Q: What does HISS give for a C dangling bond (backed by three Si) near the interface of SiO2 on the polar faces of 4H-SiC (0.8 Å into the 4H-SiC from interface 2, the C face, (000-1), of 4H-SiC against SiO2, total charge +1, reaction: C-F → bare C + F in a nearby bond) (remark: one path at one site in one model; a doubtful saddle; an unconfirmed saddle; not checked against measurements)?
A: The energy of the transition state relative to the neutral passivated site alone and a hole at the valence edge of 4H-SiC is 3.80 eV.